{"compound": "trigonal Pt3Se6Te2V", "space_group": "P3m1", "method": "r²SCAN", "remark": "doubtful: the cells may differ in a second way, such as a distortion that only some of them made, so their differences needn't come from the stated change", "density of states within about 0.4 eV of the Fermi energy [states/eV per atom]": 0.397}